DFT results

* InGaZnO4 in the amorphous state, O atom (bonded to 1 In and 2 Ga at 1.86 to 2.33 Å), undefected host, quenched structure no. 8: LAK on r2SCAN geometries (remark: such values missed their lab check; a learned potential made the glass) quadrupole coupling C_Q of ¹⁷O 5.90 MHz